DFT results

We ran RPBE on Fe$_{7}$Ga$_{3}$(510) [C2/m, #12] (remark: relaxed again to a b axis 9% longer than its try's) and found that its RPBE adsorption energy of O is -0.23 eV, its RPBE adsorption energy of C is 2.10 eV and its ΔE_C* − ΔE_O* (RPBE) is 2.33 eV. We ran RPBE on LuNbSi(001) [P4/nmm, #129] and found that its RPBE adsorption energy of O is -1.524 eV. We ran RPBE on the (100) face of perovskite strontium ferrate(IV) and found that its RPBE adsorption energy of O is 2.47 eV. We ran RPBE on the (100) surface of CuSn2Sb3 [Cc] (remark: relaxed again to a volume 9% larger than its try's) and found that its RPBE adsorption energy of O is 0.751 eV, its OOH adsorption energy using the revised PBE functional of Hammer, Hansen and Nørskov is 3.22 eV and its RPBE adsorption energy of O relative to that of OOH is -2.47 eV. When LuAu$_{3}$ [Pmmn, #59] is calculated with RPBE (remark: −0.05 eV on another face), the RPBE adsorption energy of O is 0.24 eV. When the (10-10) surface of ScNi5 [P6/mmm] is calculated with RPBE, the RPBE adsorption energy of O is -1.754 eV. When Ti$_{2}$Ge(11$\bar{2}$1) [P$\bar{6}$2m, #189] is calculated with RPBE, the RPBE adsorption energy of O is -3.342 eV. We ran RPBE on Ti$_{4}$MoC$_{5}$(001) [I4/m, #87] (slab: large) and found that its RPBE adsorption energy of O is 0.272 eV. When Cu$_{13}$Si$_{2}$ [P$\bar{1}$, #2] is calculated with RPBE, the RPBE adsorption energy of O is 0.18 eV, the CO adsorption energy using the revised PBE functional of Hammer, Hansen and Nørskov is -0.51 eV and the RPBE adsorption energy of O relative to that of CO is 0.69 eV. We ran RPBE on CuNi$_{3}$O$_{6}$(100) [Cmmm, #65] and found that its RPBE adsorption energy of O is 1.282 eV, its OOH adsorption energy using the revised PBE functional of Hammer, Hansen and Nørskov is 3.45 eV and its RPBE adsorption energy of O relative to that of OOH is -2.16 eV. We ran RPBE on KSn$_{3}$As$_{3}$(001) [Pnma, #62] (remark: relaxed again to a c axis 9% longer than its try's) and found that its RPBE adsorption energy of O is 0.21 eV, its CO adsorption energy using the revised PBE functional of Hammer, Hansen and Nørskov is -0.12 eV and its RPBE adsorption energy of O relative to that of CO is 0.33 eV. We ran RPBE on Hf$_{2}$Sb$_{3}$Te(20$\bar{1}$) [Cm, #8] and found that its RPBE adsorption energy of O is -0.94 eV, its CO adsorption energy using the revised PBE functional of Hammer, Hansen and Nørskov is -0.88 eV and its RPBE adsorption energy of O relative to that of CO is -0.06 eV. We ran RPBE on the (100) surface of Ti3Zn3N [Fd-3m] (slab: large) and found that its RPBE adsorption energy of O is -2.664 eV. When MnCo$_{3}$(110) [Fm$\bar{3}$m, #225] (slab: large) is calculated with RPBE, the RPBE adsorption energy of O is -0.433 eV, the OOH adsorption energy using the revised PBE functional of Hammer, Hansen and Nørskov is 3.13 eV and the RPBE adsorption energy of O relative to that of OOH is -3.56 eV. We ran RPBE on HoMn$_{6}$Ge$_{6}$(10$\bar{1}$0) [P6/mmm, #191] and found that its RPBE adsorption energy of O is -0.85 eV, its RPBE adsorption energy of N is -1.14 eV and its ΔE_N* − ΔE_O* (RPBE) is -0.297 eV. When Na$_{2}$Co$_{12}$P$_{7}$(12$\bar{3}$1) [P$\bar{6}$, #174] is calculated with RPBE, the RPBE adsorption energy of O is -0.508 eV.